Calculated properties

With PBE0-D3(BJ)//ωB97X-D3(BJ), we obtain for the gas-phase dissociation MgCp2(NH3) → MgCp(NH3) + Cp (remark: not checked against measurements) a bond dissociation energy at 0 K of 3.25 eV.
With CCSD(T)//ωB97X-D3(BJ), we obtain for the gas-phase dissociation GeH(NMe2)2 → Ge(NMe2)2 + H (remark: not checked against measurements) a bond dissociation energy at 0 K of 1.28 eV.
With B2GP-PLYP-D3(BJ)//ωB97X-D3(BJ), we obtain for the gas-phase dissociation MgCp2(OH2) → MgCp(OH2) + Cp (remark: not checked against measurements) a bond dissociation energy at 0 K of 3.42 eV.
With PBE0-D3(BJ)//ωB97X-D3(BJ), we obtain for the gas-phase dissociation CoCp(CO)(py) → Co(CO)(py) + Cp (py: pyridine) (remark: not checked against measurements; a ground state's spin is unsure) a bond dissociation energy at 0 K of 2.81 eV.
Calculations on the dimer-to-monomer reaction (MgF2)2 → MgF2 + MgF2 in the vapor phase with CCSD(T)//ωB97X-D3(BJ) (remark: not checked against measurements) yield a bond dissociation energy at 0 K of 2.60 eV.
With PBE0-D3(BJ)//ωB97X-D3(BJ), we obtain for the gas-phase dissociation SbCl3(OMe2) → SbCl3 + Me2O (remark: not checked against measurements) a bond dissociation energy at 0 K of 0.38 eV.
Calculations on the gas-phase dissociation CoCp(C4H6) → CoCp + 1,3-C4H6 (ligand: butadiene) with ωB97M-V//ωB97X-D3(BJ) (remark: not checked against measurements) yield a bond dissociation energy at 0 K of 2.15 eV.
With CCSD(T)//ωB97X-D3(BJ), we obtain for the gas-phase dissociation Pt(CO)2(NCMe) → Pt(CO)2 + MeCN (NCMe: acetonitrile) (remark: not checked against measurements) a bond dissociation energy at 0 K of 0.33 eV.
With r2SCAN-D4//ωB97X-D3(BJ), we obtain for the gas-phase dissociation W(C2Me2)(CO)5 → W(CO)5 + MeC≡CMe (C2Me2: 2-butyne) (remark: not checked against measurements) a bond dissociation energy at 0 K of 1.36 eV.
With PBE0-D3(BJ)//ωB97X-D3(BJ), we obtain for the gas-phase dissociation AsMe2(NiPr2) → AsMe2 + NiPr2 (remark: not checked against measurements) a bond dissociation energy at 0 K of 2.24 eV.
With CCSD(T)//ωB97X-D3(BJ), we obtain for the gas-phase dissociation TeCl(OSiMe3) → Te(OSiMe3) + Cl (remark: not checked against measurements) a bond dissociation energy at 0 K of 2.69 eV.
With ωB97M-V//ωB97X-D3(BJ), we obtain for the gas-phase dissociation SiCl3(iPr-amd) → SiCl2(iPr-amd) + Cl (iPr-amd: N,N'-diisopropylacetamidinato) (remark: not checked against measurements) a bond dissociation energy at 0 K of 4.60 eV.
Calculations on the gas-phase dissociation NbF5(NCMe) → NbF4(NCMe) + F (NCMe: acetonitrile) with r2SCAN-D4//ωB97X-D3(BJ) (remark: not checked against measurements) yield a bond dissociation energy at 0 K of 5.50 eV.
Calculations on the gas-phase dissociation Ru(allyl)Cl(CO) → Ru(allyl)(CO) + Cl with CCSD(T)//ωB97X-D3(BJ) (remark: not checked against measurements; some of this molecule's thresholds have a large triples correction) yield a bond dissociation energy at 0 K of 4.11 eV.
Calculations on the gas-phase dissociation SbCl2(OSiMe3) → SbCl(OSiMe3) + Cl with CCSD(T)//ωB97X-D3(BJ) (remark: not checked against measurements) yield a bond dissociation energy at 0 K of 3.54 eV.
With ωB97M-V//ωB97X-D3(BJ), we obtain for the gas-phase dissociation CoCp(CO)(NCMe) → Co(CO)(NCMe) + Cp (NCMe: acetonitrile) (remark: not checked against measurements; a ground state's spin is unsure) a bond dissociation energy at 0 K of 2.70 eV.
Calculations on the gas-phase dissociation NbF4(NHtBu) → NbF4 + NHtBu with ωB97M-V//ωB97X-D3(BJ) (remark: not checked against measurements) yield a bond dissociation energy at 0 K of 3.27 eV.
With r2SCAN-D4//ωB97X-D3(BJ), we obtain for the gas-phase dissociation W(CO)5(SMe2) → W(CO)5 + Me2S (remark: not checked against measurements) a bond dissociation energy at 0 K of 1.63 eV.
With CCSD(T)//ωB97X-D3(BJ), we obtain for the gas-phase fragmentation Nb(vinyl)Cl4 → NbCl4 + C2H3 (remark: not checked against measurements; some of this molecule's thresholds have a large triples correction) a bond dissociation energy at 0 K of 2.07 eV.
Calculations on the gas-phase dissociation NiH(dmamp) → Ni(dmamp) + H (dmamp: 1-dimethylamino-2-methyl-2-propoxo) with r2SCAN-D4//ωB97X-D3(BJ) (remark: not checked against measurements) yield a bond dissociation energy at 0 K of 3.00 eV.
With CCSD(T)//ωB97X-D3(BJ), we obtain for the gas-phase dissociation BCl2(dmp) → BCl2 + dmp (dmp: 3-dimethylaminopropyl) (remark: not checked against measurements) a bond dissociation energy at 0 K of 5.49 eV.
With ωB97M-V//ωB97X-D3(BJ), we obtain for the gas-phase dissociation CoCp(py) → Co(py) + Cp (py: pyridine) (remark: not checked against measurements) a bond dissociation energy at 0 K of 3.54 eV.
Calculations on the gas-phase dissociation GeH3(NEt2) → GeH3 + NEt2 with CCSD(T)//ωB97X-D3(BJ) (remark: not checked against measurements) yield a bond dissociation energy at 0 K of 3.04 eV.
With r2SCAN-D4//ωB97X-D3(BJ), we obtain for the gas-phase dissociation Pt(vtms)(CO)2 → Pt(CO)2 + SiMe3(vinyl) (vtms: vinyltrimethylsilane) (remark: not checked against measurements) a bond dissociation energy at 0 K of 1.43 eV.